First-principles data

amorphous oxide with a metal composition of In:Ga:Zn = 2:1:3, Zn atom (bonded to 4 O; 3.79 Å from the defect) at an O vacancy with one H 2.2 Å away (charge -1; as H on metal; the missing O was bonded to 1 Ga and 2 Zn; the metals nearest to the vacant site are In at 1.6 Å, In at 1.8 Å, Ga at 2.5 Å, Zn at 2.6 Å and Zn at 3.2 Å) | LAK on r2SCAN geometries (remark: such values missed their lab check; a learned potential made the glass; the structure isn't a minimum in HSE06; metals trap two of the electrons, and in HSE06 such forms are almost never as stable as charge +1; includes a lasting rearrangement of the glass) | ⁶⁷Zn NMR quadrupolar coupling parameter C_Q: 28.1 MHz
amorphous In-Ga-Zn oxide (In:Ga:Zn = 3:2:1), Zn atom (bonded to 4 O; 2.57 Å from the defect) at an O vacancy (charge +2; the missing O was bonded to 1 In, 1 Ga and 1 Zn; nearest metals Ga at 2.2 Å, In at 2.5 Å, Zn at 2.6 Å, In at 3.1 Å and Ga at 3.5 Å) | r2SCAN meta-GGA (remark: such values missed their lab check; a learned potential made the glass; the sign means little, as η is near 1) | ⁶⁷Zn NMR quadrupolar coupling parameter C_Q: 23.5 MHz | quadrupolar asymmetry: 0.99
indium zinc oxide (amorphous, 1 In per 2 Zn), Zn atom (bonded to 4 O; 2.50 Å from the defect) at interstitial H (charge -1; as a hydroxyl; nearest metals Zn at 2.4 Å, Zn at 2.5 Å, Zn at 2.5 Å, Zn at 2.5 Å and In at 3.1 Å) | r2SCAN meta-GGA (remark: such values missed their lab check; a learned potential made the glass; it may ionize in a larger cell; metals trap two of the electrons, and in HSE06 such forms are almost never as stable as charge +1; includes a lasting rearrangement of the glass) | ⁶⁷Zn NMR quadrupolar coupling parameter C_Q: 20.8 MHz | quadrupolar asymmetry: 0.38
gallium zinc oxide (amorphous, 1 Ga per 1 Zn), Zn atom (bonded to 4 O; to 5 O without the defect; 2.85 Å from the defect) at an O vacancy (charge +2; the missing O was bonded to 1 Ga and 3 Zn; nearest metals Ga at 2.2 Å, Zn at 2.7 Å, Zn at 2.8 Å, Zn at 2.8 Å and Zn at 3.1 Å) | r2SCAN meta-GGA (remark: such values missed their lab check; a learned potential made the glass; includes a lasting rearrangement of the glass) | ⁶⁷Zn NMR quadrupolar coupling parameter C_Q: -27.0 MHz | quadrupolar asymmetry: 0.76
amorphous Ga-Zn oxide (Ga:Zn = 1:2), Zn atom (bonded to 4 O; 3.43 Å from the defect) at an O vacancy (charge 0; the missing O was bonded to 1 Ga and 3 Zn; nearest metals Ga at 1.4 Å, Zn at 1.6 Å, Zn at 2.2 Å, Zn at 2.3 Å and Zn at 3.2 Å) | r2SCAN meta-GGA (remark: such values missed their lab check; a learned potential made the glass) | ⁶⁷Zn NMR quadrupolar coupling parameter C_Q: 39.0 MHz | quadrupolar asymmetry: 0.56
amorphous Ga-Zn oxide (Ga:Zn = 1:5), Zn atom (bonded to 4 O; to 5 O without the defect; 3.42 Å from the defect) at interstitial H (charge -1; as a hydroxyl; nearest metals Zn at 2.3 Å, Zn at 2.5 Å, Zn at 2.8 Å, Zn at 3.0 Å and Zn at 3.4 Å) | HSE06 on r2SCAN geometries (remark: such values missed their lab check; a learned potential made the glass; metals trap two of the electrons, and in HSE06 such forms are almost never as stable as charge +1; includes a lasting rearrangement of the glass) | ⁶⁷Zn NMR quadrupolar coupling parameter C_Q: -20.8 MHz
indium zinc oxide (amorphous, 1 In per 5 Zn), Zn atom (bonded to 4 O; 3.20 Å from the defect) at interstitial H (charge -1; as H on metal; nearest metals In at 1.8 Å, Zn at 1.8 Å, Zn at 2.8 Å, Zn at 2.9 Å and Zn at 3.0 Å) | r2SCAN meta-GGA (remark: such values missed their lab check; a learned potential made the glass; usually not the lowest form at this charge) | ⁶⁷Zn NMR quadrupolar coupling parameter C_Q: -11.3 MHz | quadrupolar asymmetry: 0.31
amorphous oxide with a metal composition of In:Ga:Zn = 1:1:4, Zn atom (neighbours O at 1.87, 1.89 and 1.94 Å; nearest metal Ga at 2.65 Å; 2.23 Å from the defect) at an O vacancy (charge +2; the missing O was bonded to 1 In and 2 Zn; nearest metals Zn at 1.9 Å, Zn at 2.2 Å, Zn at 2.6 Å, In at 3.0 Å and In at 3.4 Å) | r2SCAN meta-GGA (remark: such values missed their lab check; a learned potential made the glass) | ⁶⁷Zn NMR quadrupolar coupling parameter C_Q: 47.0 MHz | quadrupolar asymmetry: 0.57
non-crystalline InGaZnO₄, Zn atom (bonded to 4 O; 3.27 Å from the defect) at an O vacancy with one H 2.2 Å away (charge -1; as H on metal; the missing O was bonded to 1 Ga and 2 Zn; the metals nearest to the vacant site are Zn at 1.6 Å, Ga at 1.7 Å, Zn at 1.7 Å, Zn at 2.7 Å and Zn at 3.3 Å) | HSE06 on r2SCAN geometries (remark: such values missed their lab check; a learned potential made the glass; it may ionize in a larger cell; metals trap two of the electrons, and in HSE06 such forms are almost never as stable as charge +1; the sign means little, as η is near 1) | ⁶⁷Zn NMR quadrupolar coupling parameter C_Q: 12.6 MHz
amorphous Ga-Zn oxide (Ga:Zn = 5:1), Zn atom (bonded to 4 O and 1 H; to 5 O without the defect; 2.03 Å from the defect) at an O vacancy holding one H (charge +1; as H on metal; the missing O was bonded to 2 Ga and 1 Zn; nearest metals Ga at 1.7 Å, Zn at 2.0 Å, Ga at 2.5 Å, Ga at 2.8 Å and Ga at 3.2 Å) | HSE06 on r2SCAN geometries (remark: such values missed their lab check; a learned potential made the glass) | ⁶⁷Zn NMR quadrupolar coupling parameter C_Q: 22.1 MHz
indium zinc oxide (amorphous, 1 In per 3 Zn), Zn atom (bonded to 3 O; to 4 O without the defect; 2.67 Å from the defect) at an O vacancy holding one H (charge +1; as H on metal; the missing O was bonded to 4 Zn; nearest metals Zn at 1.9 Å, Zn at 2.0 Å, Zn at 2.1 Å, Zn at 2.7 Å and Zn at 3.4 Å) | LAK on r2SCAN geometries (remark: such values missed their lab check; a learned potential made the glass; the sign means little, as η is near 1) | ⁶⁷Zn NMR quadrupolar coupling parameter C_Q: 52.0 MHz
amorphous oxide with a metal composition of In:Ga:Zn = 1:3:6, Zn atom (bonded to 5 O; 3.84 Å from the defect) at an O vacancy with one H 2.3 Å away (charge -1; as H on metal; the missing O was bonded to 1 Ga and 3 Zn; the metals nearest to the vacant site are Ga at 1.5 Å, Zn at 1.7 Å, Zn at 1.7 Å, Zn at 2.6 Å and In at 3.4 Å) | LAK on r2SCAN geometries (remark: such values missed their lab check; a learned potential made the glass; metals trap two of the electrons, and in HSE06 such forms are almost never as stable as charge +1) | ⁶⁷Zn NMR quadrupolar coupling parameter C_Q: -7.0 MHz
amorphous In-Ga-Zn oxide (In:Ga:Zn = 2:3:1), Zn atom (bonded to 4 O at 1.88 to 2.31 Å), defect-free, quenched sample 5 | HSE06 on r2SCAN geometries (remark: such values missed their lab check; a learned potential made the glass) | ⁶⁷Zn NMR quadrupolar coupling parameter C_Q: 38.1 MHz
indium zinc oxide (amorphous, 5 In per 1 Zn), Zn atom (bonded to 4 O; 3.57 Å from the defect) at an O vacancy holding two H (charge +2; as one H on metal and a hydroxyl; the missing O was bonded to 3 In; nearest metals In at 1.9 Å, In at 2.2 Å, In at 2.7 Å, In at 3.1 Å and In at 3.3 Å) | HSE06 on r2SCAN geometries (remark: such values missed their lab check; a learned potential made the glass) | ⁶⁷Zn NMR quadrupolar coupling parameter C_Q: 21.6 MHz
amorphous oxide with a metal composition of In:Ga:Zn = 1:1:2, Zn atom (bonded to 4 O; 3.52 Å from the defect) at an O vacancy holding one H (charge +1; as H on metal; the missing O was bonded to 1 Ga and 3 Zn; nearest metals Zn at 1.8 Å, Zn at 1.8 Å, Zn at 2.2 Å, Ga at 2.7 Å and Zn at 3.3 Å) | LAK on r2SCAN geometries (remark: such values missed their lab check; a learned potential made the glass; the sign means little, as η is near 1) | ⁶⁷Zn NMR quadrupolar coupling parameter C_Q: -10.7 MHz
indium zinc oxide (amorphous, 1 In per 1 Zn), Zn atom (bonded to 4 O; 3.08 Å from the defect) at interstitial H (charge -1; as H on metal; nearest metals Zn at 1.6 Å, In at 2.0 Å, Zn at 2.4 Å, Zn at 2.7 Å and Zn at 3.1 Å) | r2SCAN meta-GGA (remark: such values missed their lab check; a learned potential made the glass; usually not the lowest form at this charge; includes a lasting rearrangement of the glass) | ⁶⁷Zn NMR quadrupolar coupling parameter C_Q: 31.9 MHz | quadrupolar asymmetry: 0.64
amorphous In-Ga-Zn oxide (In:Ga:Zn = 5:1:6), Zn atom (bonded to 4 O; 3.99 Å from the defect) at interstitial H (charge -1; as H on metal; nearest metals Zn at 1.6 Å, Zn at 1.7 Å, In at 3.1 Å, In at 3.4 Å and Zn at 3.4 Å) | LAK on r2SCAN geometries (remark: such values missed their lab check; a learned potential made the glass; usually not the lowest form at this charge; includes a lasting rearrangement of the glass; the sign means little, as η is near 1) | ⁶⁷Zn NMR quadrupolar coupling parameter C_Q: -15.3 MHz
amorphous Ga-Zn oxide (Ga:Zn = 2:1), Zn atom (bonded to 5 O; 2.87 Å from the defect) at interstitial H (charge -1; as a hydroxyl; nearest metals Zn at 2.3 Å, Ga at 2.4 Å, Ga at 2.5 Å, Ga at 2.7 Å and Ga at 2.8 Å) | LAK on r2SCAN geometries (remark: such values missed their lab check; a learned potential made the glass; metals trap two of the electrons; includes a lasting rearrangement of the glass) | ⁶⁷Zn NMR quadrupolar coupling parameter C_Q: 13.5 MHz
amorphous oxide with a metal composition of In:Ga:Zn = 5:1:3, Zn atom (bonded to 5 O; 3.43 Å from the defect) at an O vacancy holding one H (charge -1; as H on metal; the missing O was bonded to 3 In and 1 Zn; nearest metals In at 2.0 Å, In at 2.0 Å, Zn at 2.3 Å, In at 2.5 Å and In at 3.7 Å) | r2SCAN meta-GGA (remark: such values missed their lab check; a learned potential made the glass; it may ionize in a larger cell; metals trap two of the electrons, and in HSE06 such forms are almost never as stable as charge +1) | ⁶⁷Zn NMR quadrupolar coupling parameter C_Q: 12.7 MHz | quadrupolar asymmetry: 0.34